{"formula": "SrPd2P4 (strontium palladium phosphide)", "sg": "No. 139", "case": "(1 0 0) face, 6.9 Å thin film", "xc": "HSE06", "remark": "doubtful", "WF [eV]": 4.33}
{"formula": "ZrIrP (zirconium iridium phosphide)", "sg": "No. 189", "case": "(10-10) face, 5.5 Å thin film", "xc": "r²SCAN", "WF [eV]": 3.55}
{"formula": "Y2IrNi intermetallic", "sg": "No. 11", "case": "(1 0 0) face, 10.4 Å thin film", "xc": "HSE06", "WF [eV]": 2.80}
{"formula": "TaNb6Ru7 intermetallic", "sg": "No. 12", "case": "(1 0 0) face, 9.2 Å thin film", "xc": "PBEsol", "WF [eV]": 4.18}
{"formula": "Ba4MgIn intermetallic", "sg": "No. 123", "case": "(1 1 0) face, 6.0 Å thin film", "xc": "EV93", "WF [eV]": 2.10}
{"formula": "TiCo", "sg": "Cmcm", "case": "(001) surface, 6.0 Å film", "xc": "r2SCAN+rVV10", "WF [eV]": 4.43}
{"formula": "tantalum carbosulfide", "case": "two-dimensional (2D) nanosheet", "xc": "rev-vdW-DF2", "WF [eV]": 5.54}
{"formula": "CrPt5", "sg": "Cmmm", "case": "(010) surface, 5.8 Å film", "xc": "PBEsol", "WF [eV]": 5.45}
{"formula": "TaRu6Ga5 intermetallic", "sg": "No. 65", "case": "(0 1 0) face, 19.2 Å thin film", "xc": "PBEsol", "WF [eV]": 4.75}
{"formula": "In2Sn5 intermetallic", "sg": "No. 71", "case": "(1 0 0) face, 8.5 Å thin film", "xc": "HSE06", "WF [eV]": 4.01}
{"formula": "Fe5Co2Pt2Ni", "sg": "P4mm", "case": "(110) surface, 3.8 Å film", "xc": "HSE06", "remark": "doubtful", "WF [eV]": 4.39}
{"formula": "WAl intermetallic", "case": "(001) slab, ~11 Å thick, outermost Al replaced by Si", "xc": "LDA", "WF [eV]": 4.09}